First-principles data

CuSn2 (space group Pnma), (100) surface, 8.0 Å film; r2SCAN; DOS near EF (about ±0.2 eV): 0.446 states/eV per atom
GeSiC (space group I4̄m2); r2SCAN+D3(BJ); DOS near EF (about ±0.2 eV): 0.115 states/eV per atom
Y₃Sc₂In₂N₇ (space group Imm2), Pb on the In site (site 2 of 2), site fraction 1/4; r2SCAN; substitution energy E_sub: 2.67 eV
MgPSe₃ (space group R3̄); HSE06+D3; calculated Eg^dir: 3.076 eV
CsAlSe₂ (space group C2/c); LDA; harmonic mean of the directional hole effective masses: 1.518 mₑ
Ta₃Nb₃AsP₅ (space group Cm), neutral missing Ta atom (site 1 of 3), 36-atom supercell; HSE06 (remark: doubtful: a hybrid seldom loses a moment, so this one has probably kept a false state from its start); calculated energy gap between occupied and unoccupied states: 0.000 eV; cell spin magnetic moment: 0.000 μ_B; maximum local spin moment: 0.001 μ_B
Ni₂In₃Bi (space group Fmm2); PBEsol+DMFT; maximum PM-phase persistent d-shell moment: 0.069 μ_B; max. instantaneous d moment: 0.969 μ_B; quasiparticle mass enhancement: 1.202
SiC₂N₄ (space group Pn3̄m); DSH; calculated widest gap in the density of states around EF: 7.666 eV; calculated energy gap between occupied and unoccupied states: 7.666 eV
In5Ga3Se4S4 (space group P3m1), neutral Ga vacancy (site 2 of 3), 48-atom cell; SOGGA (remark: doubtful: the moment doesn't fit the electron count, so bands are partly filled on this k-mesh); cell spin magnetic moment: 0.626 μ_B; maximum local spin moment: 0.049 μ_B
Pt₆Pd₂B (space group Fm3̄m), Zn on the Pt site, site fraction 1/24; HSE06; DOS near EF (about ±0.4 eV): 0.824 states/eV per atom
BaSrPdAl (space group R3m), Zn substituting for Al, 1 in 7; PBEsol; DOS near EF (about ±0.4 eV): 0.872 states/eV per atom
Sn₃S₄Se₂ (space group C2/m), free-standing 2D crystal, 1L; r2SCAN+D3(BJ); mean nearest-neighbour (NN) spacing: 2.595 Å; distance between the outermost atomic planes: 3.249 Å; unit-cell edge length a: 3.715 Å; lattice parameter b: 19.25 Å